Simulation summary

When Na3BSe2S in Cc, monoclinic is calculated with PET-OMat-S (machine-learned potential), the Voigt–Reuss–Hill shear modulus is 9.49 GPa, the E_VRH is 23.36 GPa, the maximum zone-centre phonon frequency ω_max of the modelled cell is 784.0 cm⁻¹, the Na3BS3–Na3BSe3 mixing energy (C2/c endmembers as reference) is 0.332 meV per atom, the Poisson's ratio from the Hill-averaged bulk and shear moduli is 0.230 and the polycrystalline longitudinal elastic wave velocity vl is 3.163 km s⁻¹.